r2SCAN meta-GGA run on Y6CuSe3S2 in C2/m, C substituting for S, 1 in 8 finished: substitution energy = 3.37 eV
r2SCAN+rVV10 run on pyrite-type PdN2 in Pa-3, Zr-on-Pd substitution (Zr(Pd)), 1/16 substitution finished: substitution energy = -2.58 eV
HSE06 hybrid DFT run on Ir1 Li1 Si1 Ti1 in F-43m, Ca-on-Li substitution (Ca(Li)), 1/16 substitution (remark: doubtful: it includes the strain energy of another functional's geometry) finished: substitution energy = 3.77 eV
GAM run on Ga1 Pd2 Y3 in P4/mmm, La-on-Y substitution (La(Y)) (8-fold site), 1/12 substitution (remark: doubtful: it includes the strain energy of another functional's geometry) finished: substitution energy = 0.26 eV
HSE06 hybrid DFT run on Cu2HgSnS4 in I-42m, Zn substituting for Hg, 1 in 4 (remark: doubtful: it includes the strain energy of another functional's geometry) finished: substitution energy = -1.33 eV
DFT (PBEsol) run on Ga2 Pt1 Zr2 in P4/mbm, Nb-on-Zr substitution (Nb(Zr)), 1/12 substitution finished: substitution energy = 1.02 eV
SevenNet-l3i5 (machine-learned potential) run on D019 MoCo3 in P63/mmc, Mn substituting for Mo, 1 in 6 finished: substitution energy = 0.42 eV
HSE06 hybrid DFT run on Ge3 O8 Ti1 in Pmmm, Ga-on-Ge substitution (Ga(Ge)) (site 2 of 3), 1/9 substitution finished: substitution energy = 2.11 eV